Calculated properties

Compound & Space group & Case & Method & Mean Fermi velocity [×10⁵ m/s] \\
\hline
cubic Na & Im-3m, #229 & structure optimized with r2SCAN & LAK & 11.2 \\